According to r2SCAN with independent particles and HSE06's gap, at long wavelengths, chalcopyrite CuBSe2 in I-42d has an independent-particle birefringence Δn in the long-wavelength limit of 0.037 and a n(0) (IPA) of 2.83. According to r2SCAN with independent particles and HSE06's gap, at long wavelengths, lithium nitride hydride in I4$_{1}$/a has an independent-particle birefringence Δn in the long-wavelength limit of 0.111 and a n(0) (IPA) of 2.06. At the r2SCAN+U with independent particles and r2SCAN+U's gap, at long wavelengths level, Ti2O3 in C2/c shows an independent-particle birefringence Δn in the long-wavelength limit of 0.109 and a n(0) (IPA) of 2.62. At the r2SCAN+U+rVV10 with independent particles and r2SCAN+U+rVV10's gap, at long wavelengths level, RbMo3Cl7 in C2/c, no. 15 shows an independent-particle birefringence Δn in the long-wavelength limit of 0.032 and a n(0) (IPA) of 2.30. According to r2SCAN with independent particles and HSE06's gap, at long wavelengths, ScSbTe$_{3}$ in Pnma has an independent-particle birefringence Δn in the long-wavelength limit of 0.290 and a n(0) (IPA) of 3.83. According to r2SCAN with independent particles and HSE06's gap, at long wavelengths, alpha-Bi$_{2}$O$_{2}$(SeO$_{3}$) in Aem2 has an independent-particle birefringence Δn in the long-wavelength limit of 0.068 and a n(0) (IPA) of 2.11. At the r2SCAN with independent particles and HSE06's gap, at long wavelengths level, CaAl2Si2-type BaMg$_{2}$As$_{2}$ in P$\bar{3}$m1 shows an independent-particle birefringence Δn in the long-wavelength limit of 0.064 and a n(0) (IPA) of 2.81. According to r2SCAN+rVV10 with independent particles and HSE06's gap, at long wavelengths, InAlSe$_{3}$ (indium aluminum selenide) in P6$_{1}$ has an independent-particle birefringence Δn in the long-wavelength limit of 0.019 and a n(0) (IPA) of 2.52. At the r2SCAN+U with independent particles and r2SCAN+U's gap, at long wavelengths level, CaFe$_{3}$Ti$_{4}$O$_{12}$ (calcium iron titanium oxide) in Im$\bar{3}$ shows an independent-particle birefringence Δn in the long-wavelength limit of 0.000 and a n(0) (IPA) of 2.51. At the r2SCAN with independent particles and HSE06's gap, at long wavelengths level, wolframite indium tantalate shows an independent-particle birefringence Δn in the long-wavelength limit of 0.062 and a n(0) (IPA) of 2.06. At the r2SCAN+U with independent particles and r2SCAN+U's gap, at long wavelengths level, NdCu3Fe4O12 in Im-3, no. 204 shows an independent-particle birefringence Δn in the long-wavelength limit of 0.000 and a n(0) (IPA) of 3.28. According to r2SCAN+U with independent particles and r2SCAN+U's gap, at long wavelengths, ferropseudobrookite (iron dititanate) has an independent-particle birefringence Δn in the long-wavelength limit of 0.154 and a n(0) (IPA) of 2.34. At the r2SCAN with independent particles and HSE06's gap, at long wavelengths level, GaAl$_{4}$Sb$_{5}$ (gallium aluminum antimonide) in Imm2 shows an independent-particle birefringence Δn in the long-wavelength limit of 0.009 and a n(0) (IPA) of 3.24. At the r2SCAN with independent particles and HSE06's gap, at long wavelengths level, Al$_{4}$C$_{2}$SeS in I$\bar{4}$ shows an independent-particle birefringence Δn in the long-wavelength limit of 0.070 and a n(0) (IPA) of 2.48. At the r2SCAN with independent particles and HSE06's gap, at long wavelengths level, ZnAlSbTe in R3m shows an independent-particle birefringence Δn in the long-wavelength limit of 0.033 and a n(0) (IPA) of 2.93. At the r2SCAN+U with independent particles and r2SCAN+U's gap, at long wavelengths level, Zn$_{3}$CoFe$_{8}$O$_{16}$ (zinc cobalt iron oxide) in P$\bar{4}$m2 shows an independent-particle birefringence Δn in the long-wavelength limit of 0.018 and a n(0) (IPA) of 2.28. According to r2SCAN with independent particles and HSE06's gap, at long wavelengths, delafossite LaCuO$_{2}$ has an independent-particle birefringence Δn in the long-wavelength limit of 0.122 and a n(0) (IPA) of 2.04. According to r2SCAN with independent particles and HSE06's gap, at long wavelengths, ZrSnO$_{4}$ (zirconium tin oxide) in P2/c has an independent-particle birefringence Δn in the long-wavelength limit of 0.060 and a n(0) (IPA) of 2.01. According to r2SCAN+rVV10 with independent particles and HSE06's gap, at long wavelengths, MnIn$_{2}$F$_{6}$ (manganese indium fluoride) in P$\bar{1}$ has an independent-particle birefringence Δn in the long-wavelength limit of 0.147 and a n(0) (IPA) of 1.72. According to r2SCAN with independent particles and HSE06's gap, at long wavelengths, In3GaSb4 in I-42m has an independent-particle birefringence Δn in the long-wavelength limit of 0.006 and a n(0) (IPA) of 3.63. According to r2SCAN with independent particles and HSE06's gap, at long wavelengths, MnZrO3 in R-3 has an independent-particle birefringence Δn in the long-wavelength limit of 0.082 and a n(0) (IPA) of 2.05. At the r2SCAN with independent particles and G0W0's gap, at long wavelengths level, InGa3N4 in Pmn21 shows an independent-particle birefringence Δn in the long-wavelength limit of 0.024 and a n(0) (IPA) of 2.29. According to r2SCAN+U with independent particles and r2SCAN+U's gap, at long wavelengths, Fe$_{17}$O$_{18}$ (iron oxide) in P$\bar{1}$ has an independent-particle birefringence Δn in the long-wavelength limit of 0.136 and a n(0) (IPA) of 2.33. At the r2SCAN with independent particles and HSE06's gap, at long wavelengths level, β-NaFeO2-type magnesium silicon nitride shows an independent-particle birefringence Δn in the long-wavelength limit of 0.019 and a n(0) (IPA) of 1.97. According to r2SCAN with independent particles and HSE06's gap, at long wavelengths, AgCuAl$_{2}$Te$_{4}$ (silver copper aluminum telluride) in I$\bar{4}$ has an independent-particle birefringence Δn in the long-wavelength limit of 0.018 and a n(0) (IPA) of 2.75. At the an independent-particle absorption spectrum (r2SCAN, shifted to HSE06's gap) level, Cu$_{2}$SiSe$_{3}$ in Cc shows an independent-particle birefringence Δn in the long-wavelength limit of 0.134, a polarization anisotropy of the absorption onset of 0.17 eV, a n(0) (IPA) of 2.99, an ε$_{∞}$ (IPA) of 8.94 and a calculated energy of the absorption threshold above the fundamental gap of 0.08 eV. According to an independent-particle absorption spectrum (r2SCAN, shifted to HSE06's gap), Cu$_{2}$GaAlSe$_{4}$ (copper gallium aluminum selenide) in I$\bar{4}$ has an independent-particle birefringence Δn in the long-wavelength limit of 0.010, a polarization anisotropy of the absorption onset of 0.12 eV, a n(0) (IPA) of 2.68, an ε$_{∞}$ (IPA) of 7.18 and a calculated energy of the absorption threshold above the fundamental gap of 0.11 eV. Experimentally, CuAl0.5Ga0.5Se2 (alloy, I-42d) has an electronic permittivity of 5.44 (single crystal, along c, from reflectivity at 3000-4000 cm-1, infrared reflectivity). At the r2SCAN+U with independent particles and r2SCAN+U's gap, at long wavelengths level, GeVO$_{4}$ in I4$_{1}$md shows an independent-particle birefringence Δn in the long-wavelength limit of 0.059 and a n(0) (IPA) of 2.53. At the r2SCAN+rVV10 with independent particles and HSE06's gap, at long wavelengths level, BeZnSi2P4 in I-4 shows an independent-particle birefringence Δn in the long-wavelength limit of 0.020 and a n(0) (IPA) of 2.98. According to r2SCAN+U with independent particles and r2SCAN+U's gap, at long wavelengths, NiTeO$_{4}$ in P2$_{1}$/c has an independent-particle birefringence Δn in the long-wavelength limit of 0.120 and a n(0) (IPA) of 2.16. At the r2SCAN with independent particles and HSE06's gap, at long wavelengths level, Ag$_{2}$CuAsS$_{4}$ in I$\bar{4}$ shows an independent-particle birefringence Δn in the long-wavelength limit of 0.038 and a n(0) (IPA) of 2.78. At the r2SCAN with independent particles and HSE06's gap, at long wavelengths level, ScTa(PO$_{4}$)$_{2}$(SO$_{4}$) in Cc shows an independent-particle birefringence Δn in the long-wavelength limit of 0.011 and a n(0) (IPA) of 1.68.